| Formula | Symmetry | Method | Heat of formation [eV per atom] | observed |
|---|---|---|---|---|
| LuB | Cmcm, no. 63 | r²SCAN | -0.47 | - |
| AlRu6ZrC2 | P4/mmm, no. 123 | r²SCAN | -0.23 | - |
| HgZrB2O6 | R-3, no. 148 | r²SCAN | -2.47 | - |
| Ga4As3N | P-43m, no. 215 | r²SCAN | -0.28 | - |
| MgGa2O4 | Pnma | r²SCAN | -2.26 | - |
| rocksalt yttrium phosphide | Fm-3m, no. 225 | r²SCAN | -1.87 | formation enthalpy -73.7 kcal/mol (NaCl type) |
| AlTaLi2 | F-43m, no. 216 | r²SCAN | 0.35 | - |
| ScGeTe3 | P21/m, no. 11 | r2SCAN+rVV10 | -0.68 | - |